Formula, Space group, Theory, Result
antiperovskite Ca3SnO, Pm-3m, HSE06, magnetization M 0.00 Bohr magnetons per atom
tetragonal BiNbTi2, P4/mmm, r2SCAN, imaginary part of the interband dielectric function averaged over 800–2500 nm 34.7; ⟨σ_abs⟩/V over the 700–1350 nm band for a small sphere in H₂O 4.05 μm² per μm³; ⟨σ_abs⟩/V over the 400–700 nm band for a small sphere in H₂O 11.2 μm² per μm³